GGA-PBEsol predicts that orthorhombic In3P2Sb (C222) has a density of 5.176 g/cm³, a mean distance to the nearest neighbour of 2.602 Å, a lattice constant a of 6.086 Å, a lattice constant b of 18.24 Å and a lattice constant c of 6.106 Å.
r²SCAN gives hexagonal Ca2ZnO3 (P-6m2) a density of 3.597 g/cm³, a mean distance to the nearest neighbour of 2.211 Å, a lattice constant a of 3.870 Å, a lattice constant c of 13.77 Å and a mean distance from the Ca site to its 5 nearest neighbours of 2.276 Å.
GGA-PBE gives LiCuSi2 (Cmcm) a density of 3.411 g/cm³, a mean distance to the nearest neighbour of 2.459 Å, a lattice constant a of 3.624 Å, a lattice constant b of 18.31 Å, a lattice constant c of 3.717 Å and a mean distance from the Cu site to its 5 nearest neighbours of 2.406 Å.
GGA-PBE predicts that orthorhombic ZrSiH3 (Cmcm) has a density of 4.157 g/cm³, a mean distance to the nearest neighbour of 1.866 Å, a lattice constant a of 3.548 Å, a lattice constant b of 10.14 Å, a lattice constant c of 5.430 Å and a mean distance from the Si site to its 2 nearest neighbours of 1.785 Å.
GGA-PBEsol gives orthorhombic SnSi2 (Imma) a density of 3.990 g/cm³, a mean distance to the nearest neighbour of 2.452 Å, a lattice constant a of 4.046 Å, a lattice constant b of 4.108 Å, a lattice constant c of 17.51 Å and a mean distance from the Sn site to its 4 nearest neighbours of 2.653 Å.
DFT-LDA predicts that PbLa2HfO6 (P21/c) has a density of 8.458 g/cm³, a mean distance to the nearest neighbour of 2.154 Å, a lattice constant a of 5.754 Å, a lattice constant b of 6.174 Å, a lattice constant c of 10.08 Å and a β of the conventional cell of 123.6 °.
GGA-PBE gives orthorhombic CrFeBSb (Pmn21) a density of 7.250 g/cm³, a mean distance to the nearest neighbour of 2.193 Å, a lattice constant a of 3.106 Å, a lattice constant b of 6.508 Å, a lattice constant c of 5.449 Å and a mean distance from the Sb site to its 9 nearest neighbours of 2.789 Å.
When AlCu (η, C2/m) is measured, the density is 5.31 g/cm³. GGA-PBEsol predicts that rhombohedral AlCu (R-3m) has a density of 5.642 g/cm³, a mean distance to the nearest neighbour of 2.582 Å, a lattice constant a of 2.748 Å, a lattice constant c of 12.23 Å and a mean distance from the Al site to its 12 nearest neighbours of 2.665 Å.
r²SCAN gives K3NaW2O6 (P-3) a density of 4.104 g/cm³, a mean distance to the nearest neighbour of 2.092 Å, a lattice constant a of 6.265 Å, a lattice constant c of 7.190 Å and a mean distance from the W site to its 3 nearest neighbours of 1.786 Å.
GGA-PBEsol gives tetragonal SbFeO3 (P4mm) (remark: not the ground state) a density of 5.837 g/cm³, a lattice constant a of 3.634 Å, a lattice constant c of 4.861 Å and a mean distance from the Fe site to its 6 nearest neighbours of 2.154 Å.
GGA-PBEsol predicts that tetragonal Mg3SeTe2 (I-4m2) has a density of 3.659 g/cm³, a mean distance to the nearest neighbour of 2.690 Å, a lattice constant a of 4.448 Å, a lattice constant c of 18.68 Å and a mean distance from the Mg site to its 4 nearest neighbours of 2.717 Å.
GGA-PBE predicts that trigonal HfZrSiO6 (P3m1) has a density of 7.188 g/cm³, a mean distance to the nearest neighbour of 2.001 Å, a lattice constant a of 3.585 Å, a lattice constant c of 8.172 Å and a mean distance from the Si site to its 8 nearest neighbours of 2.036 Å.
GGA-PBEsol gives monoclinic Al2AsSb (Cm) (Cm order with 61% unlike pairs) a density of 4.008 g/cm³, a mean distance to the nearest neighbour of 2.518 Å, a lattice constant a of 21.73 Å, a lattice constant b of 4.192 Å, a lattice constant c of 7.258 Å and a β of the conventional cell of 109.5 °.
GGA-PBEsol predicts that rhombohedral MnCdTe2 (R3m) (remark: not the ground state) has a density of 5.438 g/cm³, a mean distance to the nearest neighbour of 2.723 Å, a lattice constant a of 4.522 Å, a lattice constant c of 21.86 Å and a mean distance from the Cd site to its 4 nearest neighbours of 2.805 Å.
When unstrained Ni3Si (Pm-3m) is measured, the density is 7.87 g/cm³. GGA-PBEsol predicts that L12 Ni3Si (+1% biaxial strain in the (001) plane) has a density of 8.102 g/cm³, a mean distance to the nearest neighbour of 2.447 Å, a shortest distance from Ni to its first shell of neighbours of 2.447 Å, a longest distance from Ni to its first shell of neighbours of 2.472 Å and a strain normal to the (001) plane of -1.042 %.
Experimentally, KMgF3 (Pm-3m) has a density of 3.2 g/cm³ and a = 3.973 Å (perovskite, cubic or pseudocubic perovskite cell). GGA-PBE predicts that cubic perovskite KMgF3 (Pm-3m) has a density of 3.002 g/cm³, a mean distance to the nearest neighbour of 2.195 Å, a lattice constant a of 4.053 Å and a mean distance from the K site to its 12 nearest neighbours of 2.866 Å.